Calculations on U3Fe3Sb4 (space group I-43d) with DFT (r2SCAN) yield a maximum local magnetic moment of 2.53 μB, a saturation magnetization of 0.00 T and a magnitude of the spin polarization at the Fermi level of 100 %.

With r2SCAN+U, we obtain for CoK<sub>2</sub>RbF<sub>6</sub> (space group R-3m, rhombohedral) a maximum local magnetic moment of 3.15 μB, a saturation magnetization of 0.00 T and an energy of the lowest non-ferromagnetic order relative to the ferromagnetic state of -1 meV per magnetic atom.

Calculations on MoLi<sub>2</sub>F<sub>5</sub> (space group C2/m, monoclinic) with r2SCAN+U yield a maximum local magnetic moment of 1.70 μB, a saturation magnetization of 0.00 T and an energy of the lowest non-ferromagnetic order relative to the ferromagnetic state of -54 meV per magnetic atom.

With DFT (r2SCAN), we obtain for Be<sub>3</sub>Mn (space group P4/mmm, tetragonal) a maximum local magnetic moment of 1.71 μB, a saturation magnetization of 0.00 T, a magnitude of the spin polarization at the Fermi level of 0.0 % and an energy of the lowest non-ferromagnetic order relative to the ferromagnetic state of -14 meV per magnetic atom.

With DFT (r2SCAN), we obtain for Co<sub>2</sub>LaH<sub>6</sub> (space group Cmmm, orthorhombic) a maximum local magnetic moment of 1.41 μB, a saturation magnetization of 0.00 T and an energy of the lowest non-ferromagnetic order relative to the ferromagnetic state of -99 meV per magnetic atom.

Calculations on Tc<sub>2</sub>CsAs<sub>2</sub> (space group I4/mmm, tetragonal) with DFT (r2SCAN) (remark: the magnetic order is undecided) yield a maximum local magnetic moment of 0.53 μB, a saturation magnetization of 0.11 T, a magnitude of the spin polarization at the Fermi level of 3 % and an energy of the lowest non-ferromagnetic order relative to the ferromagnetic state of 0.0 meV per magnetic atom.

With DFT (PBEsol), we obtain for Tl2Ni2VS4 (space group C222) (remark: the magnetic order is undecided) a maximum local magnetic moment of 0.24 μB, a saturation magnetization of 0.05 T, a magnitude of the spin polarization at the Fermi level of 49 % and an energy of the lowest non-ferromagnetic order relative to the ferromagnetic state of 0.0 meV per magnetic atom.

With DFT (r2SCAN), we obtain for Pt<sub>3</sub>Ni<sub>2</sub>La (space group P6/mmm, hexagonal) (remark: the magnetic order is undecided) a maximum local magnetic moment of 0.39 μB, a saturation magnetization of 0.00 T, a magnitude of the spin polarization at the Fermi level of 0.0 % and an energy of the lowest non-ferromagnetic order relative to the ferromagnetic state of -2 meV per magnetic atom.

With r2SCAN+rVV10, we obtain for MnCs<sub>2</sub>Te<sub>2</sub> (space group Ibam, orthorhombic) a maximum local magnetic moment of 4.33 μB, a saturation magnetization of 0.00 T and an energy of the lowest non-ferromagnetic order relative to the ferromagnetic state of -95 meV per magnetic atom.

Calculations on PuCo3B2 (space group P6/mmm) with DFT (r2SCAN) (remark: the magnetic order is undecided) yield a maximum local magnetic moment of 4.55 μB, a saturation magnetization of 0.00 T, a magnitude of the spin polarization at the Fermi level of 0.0 % and an energy of the lowest non-ferromagnetic order relative to the ferromagnetic state of -2 meV per magnetic atom.

Calculations on HfUC<sub>2</sub> (space group R-3m, rhombohedral) with DFT (r2SCAN) yield a maximum local magnetic moment of 0.82 μB, a saturation magnetization of 0.00 T, a magnitude of the spin polarization at the Fermi level of 0.0 % and an energy of the lowest non-ferromagnetic order relative to the ferromagnetic state of -16.8 meV per magnetic atom.

Calculations on TiCu<sub>2</sub>Tl<sub>2</sub>Te<sub>4</sub> (space group C2/m, monoclinic) with r2SCAN+rVV10 yield a maximum local magnetic moment of 0.27 μB, a saturation magnetization of 0.00 T, a magnitude of the spin polarization at the Fermi level of 0.0 % and an energy of the lowest non-ferromagnetic order relative to the ferromagnetic state of -4.6 meV per magnetic atom.